DFT results

r²SCAN run on Li2ScO2F in P-3m1 (remark: doubtful) finished: hole mass (harmonic mean over directions) = 1.104 m_e
vdW-DF3-opt1 run on orthorhombic TiMo2Al9 in Fmmm finished: theoretical band gap = 0.00 eV